Simulation summary

At the r2SCAN molecular dynamics level, the recoil ejection of HCl from the surface of α-quartz SiO2(0001) with 9.7 geminal silanols per nm², then modified (added HCl: 4.2 per nm²) (kick along the outward normal to the group HCl as a whole, which has no covalent bonds to the surface and whose H lies 0.93 Å below the highest atom, 1.44 nm² cell at 0 K, one trajectory after a recoil of 0.381 eV) (remark: may be off, as the trajectory didn't conserve energy well) shows a sphere-integrated magnetic moment on the HCl fragment after 35.8 fs of 0.00 Bohr magnetons, a sphere-integrated magnetic moment on the HCl fragment after 74.8 fs of 0.00 Bohr magnetons, a sphere-integrated magnetic moment on the HCl fragment after 113.8 fs of 0.00 Bohr magnetons, a sphere-integrated magnetic moment on the HCl fragment after 157.3 fs of 0.00 Bohr magnetons, a sphere-integrated magnetic moment on the HCl fragment after 203.8 fs of 0.00 Bohr magnetons and a sphere-integrated magnetic moment on the HCl fragment after 254.8 fs of 0.00 Bohr magnetons.